Simulation summary

Boltzmann equation in r²SCAN+U run on popovite (Cu5O2(AsO4)2), temperature: 300 finished: mean fractional phonon linewidth ⟨Γ/ω⟩ at room temperature from r²SCAN+U = 5.4 %, relative coherence contribution to the lattice thermal conductivity at room temperature (r2SCAN+U) = 24.3 %